Simulation summary

Calculations on V_O near the a-Al2O3/a-InGaZnO4 interface (2.0 Å into the a-Al2O3 from interface 1) with HISS (remark: one site in one model; a metastable level in HSE06; the same calculation in HSE06 missed its lab check) yield an ε(+1/0) − E_VBM, a-InGaZnO4 of 2.92 eV.
Calculations on N-for-O substitution near the interface of a-SiO2 capping a-InGaZnO4 (model 2) (1.8 Å into the a-SiO2 from interface 1) with HISS (remark: one site in one model; the same calculation in HSE06 missed its lab check) yield an ε(+2/+1) − E_VBM, a-InGaZnO4 of 1.39 eV, an ε(+1/0) − E_VBM, a-InGaZnO4 of 1.72 eV and an ε(0/-1) − E_VBM, a-InGaZnO4 of 3.16 eV.
Calculations on interstitial O near the interface of amorphous HfO2 on amorphous InGaZnO4 (0.5 Å into the amorphous HfO2 from interface 1, bonded to 1 Hf + 1 O + 1 Zn at charge 0, bonded to 1 Hf + 1 In + 1 Zn at charge -2) with HISS (remark: one site in one model; includes a wider rearrangement of the stack; not converged with the cell's size; its depth differs with its charge; the same calculation in HSE06 missed its lab check) yield an ε(0/-2) − E_VBM, a-InGaZnO4 of 2.42 eV.